First-principles data

PBEsol+SOC run on MnGeCl4 (space group C2/m) finished: total magnetic moment per atom = 0.8 μB/atom
HSE06 run on tetragonal SrAu2Zn2 (space group I4/mmm) finished: elastic stiffness constant C33 = 92.65 GPa, elastic stiffness constant C44 = 21.41 GPa, Poisson's ratio (Hill) = 0.385
HSE06 run on monoclinic Al2B5N7 (space group Cm), neutral vacancy on the B sublattice (VB) (site 2 of 3), 42-atom supercell, referenced to the pure elements (remark: doubtful: it includes the strain energy of another functional's geometry) finished: defect formation enthalpy ΔHf = 8.6 eV
LDA run on Ti3Cu2O (space group P4132), neutral Cu vacancy, 24-atom cell, from the pure elements (remark: doubtful: it includes the strain energy of another functional's geometry) finished: defect formation enthalpy ΔHf = 2.3 eV
PBEsol run on MgNi2Si2, slab cut parallel to the (100) plane, approximately 11 Å thick, indexed in the ordered unit cell, with Sc on the outermost Mg sites finished: average nearest-neighbour interatomic distance = 2.337 Å, distance between the outermost atomic planes = 9.978 Å, shortest interatomic distance between a substituted site and the remainder of the film = 2.778 Å
MACE-MPA-0 (machine-learned potential) run on rhombohedral Sc2PBi (space group R-3m), neutral H in an interstitial position (H_i), 28-atom supercell, referenced to the pure elements finished: defect formation enthalpy ΔHf = 0.4 eV
r2SCAN run on tetragonal Ag2GaBO4 (space group I-4) finished: CBM effective mass = 0.31 m_0
r2SCAN run on monoclinic CaAg2Cu9 (space group C2/m), neutral O in an interstitial position (O_i), 36-atom supercell finished: average DOS within approximately ±0.4 eV of the Fermi level = 0.293 states/eV per atom
r2SCAN run on Hf4Zr12AsP15 (space group I4/mmm) finished: average DOS within approximately ±0.4 eV of the Fermi level = 0.435 states/eV per atom
PBEsol run on orthorhombic Ca2LaIr (space group Pnma), (100) slab, 11.3 Å slab finished: surface energy = 0.9 J m-2
MS-PBEl run on tetragonal Ca4Bi2Sb (space group I-42d) finished: average DOS within approximately ±0.4 eV of the Fermi level = 0.582 states/eV per atom
PBEsol run on monoclinic Ti2CoIn (space group C2/m) finished: average DOS within approximately ±0.2 eV of the Fermi level = 0.890 states/eV per atom